Computed values

AgCsS2Zn (No. 67) by MACE-MPA-0+D3(BJ) (machine-learned potential) -> elastic Debye temperature 168.4 K
Cr2MnV(100) surface (No. 139), d_slab = 10.0 Å by PET-OMat-S (machine-learned potential) -> surface energy 3.02 J/m²
CdZn2O3 (Cc), (010) surface, 10.1 Å film by HSE -> electron affinity 4.25 eV
Pd4Sb3SnSr2 (No. 115), neutral Sb vacancy defect (5-fold site), 30 atoms per supercell by r2SCAN+D3(BJ)-ATM -> density of states within about 0.4 eV of the Fermi level 0.437 states/eV per atom
GeTaTi(001) surface (No. 139), d_slab = 21.2 Å by r2SCAN+SOC -> surface energy 1.51 J/m²
AuCuPd4, film, in (110) orientation,, ca. 12 Å thick, outermost gold exchanged for silver by GGA-PBEsol -> density of states within about 0.2 eV of the Fermi level 1.366 states/eV per atom
Au2Pd6Zr(100) surface (No. 12), d_slab = 8.4 Å by HSE -> density of states within about 0.2 eV of the Fermi level 0.251 states/eV per atom
In2Pd8Zn, film, in (110) orientation,, about 12 Å thick, orientation given in the ordered crystal's axes, with mercury in place of the outermost indium by HSE -> density of states within about 0.2 eV of the Fermi level 0.250 states/eV per atom
Ag5Ba6Ga (No. 12), neutral Ba vacancy defect (14-fold site), 24-atom supercell, elemental reference states by vdW-DF3-opt2 (remark: doubtful: it includes the strain energy of another functional's geometry) -> formation energy 1.30 eV
CaIrO3, film, in (001) orientation,, ca. 10 Å thick, outermost oxygen exchanged for selenium by HISS -> largest spin moment on one atom 0.586 μB
Ag5Cu (No. 8) by MEAM (force field) -> volume 16.0 Å³ per atom
NbIrCo (P63/mmc) by r2SCAN+rVV10 (remark: doubtful: it includes the strain energy of another functional's geometry) -> formation energy -0.38 eV per atom
Pt3Ti(100) surface (No. 139), d_slab = 7.8 Å by r²SCAN -> surface energy 2.45 J/m²
AgGeO5Ta (No. 15), neutral Ag vacancy defect, 32-atom supercell, elemental reference states by MACE-MPA-0 (machine-learned potential) -> formation energy 0.20 eV
TaGa2Al (I4/mmm), (100) surface, 15.2 Å film by PET-OMAD-S (machine-learned potential) -> surface energy 1.64 J/m²
Mn2Se3V (No. 6), neutral Se vacancy defect (next to 3 Mn and 1 V), 24 atoms per supercell by rVV10 -> mean outward shift of the defect site's first shell of neighbours -0.132 Å, largest shift of a host atom 0.369 Å
Hf2Se, film, in (0001) orientation,, ca. 12 Å thick, outermost hafnium exchanged for zirconium by HSE -> calculated band gap 0.00 eV
LiCuAl2Se4 (I-4), neutral Li vacancy, 64-atom cell, from the pure elements by HSE (remark: doubtful: it includes the strain energy of another functional's geometry) -> formation energy 3.38 eV
SeV (No. 63), Fe at the vanadium position, 1 in every 16 substituted by GGA-PBEsol -> substitution energy 1.10 eV
IrNi(10-10) surface (No. 166), d_slab = 5.3 Å by HSE -> density of states within about 0.2 eV of the Fermi level 0.295 states/eV per atom, spin polarisation near the Fermi level 10.87 %, largest spin moment on one atom 1.326 μB
CoTeI (Pmmn) by rVV10 (remark: without LO-TO splitting) -> highest zone-center phonon frequency 232 cm⁻¹
Al2As2Ga5Sb5 (No. 1), neutral As on the Sb site (site 2 of 5), 28-atom supercell, elemental reference states by LDA (remark: doubtful: it includes the strain energy of another functional's geometry) -> formation energy -0.18 eV
TiZn4Zr5 (No. 123) by optB88-vdW -> density of states within about 0.2 eV of the Fermi level 0.779 states/eV per atom
AlNNiO(101) surface (No. 129), d_slab = 9.4 Å by HSE (remark: doubtful: it includes the strain energy of another functional's geometry) -> surface energy 0.65 J/m²
Ti3ZnAl2 (P4/mmm), Pb substituting for Al, 1 in 18 by PET-MAD-S 1.6 (machine-learned potential) -> substitution energy 1.27 eV
ThMn12-type Be12Ti, Hf at the Ti position, 1 in every 4 substituted by SCAN -> density of states within about 0.4 eV of the Fermi level 0.189 states/eV per atom
FeHf3Pt12 (No. 123) by PBEsol+DMFT -> largest lasting moment of a d shell in the paramagnet 3.127 μB, largest instantaneous moment of a d shell 3.226 μB
GaIn3SSe3, Cd at the Ga position (next to 1 In, 1 S and 2 Se) in a sheet, 1 in every 4 substituted by LDA -> ionization potential 5.67 eV
MnCu3Al6 (P3m1), (11-20) surface, 8.2 Å film by HSE12s (remark: doubtful) -> spin polarisation near the Fermi level -26.26 %
Pt2Cu, (001) film, about 11 Å thick, with Pd for the outermost Pt by GGA-PBEsol -> mean distance to the nearest neighbour 2.602 Å, height between the outermost atoms 9.052 Å, distance from a replaced site to the nearest atom of the rest of the film 2.587 Å
TiNiC (P-62m), B substituting for C (next to 3 Ni and 6 Ti), 1 in 9 by LDA (remark: doubtful: it includes the strain energy of another functional's geometry) -> substitution energy -0.27 eV
Co4Mn3Si (No. 139), Al at the Si position, 1 in every 4 substituted by GGA-PBEsol -> substitution energy 0.44 eV